- gaseous MoCl5(SMe), name: pentachloro(methanethiolato)molybdenum: ωB97M-V//ωB97X-D3(BJ) (remark: spin-contaminated) ΔE_relax (anion, neutral geometry → anion geometry) -0.61 eV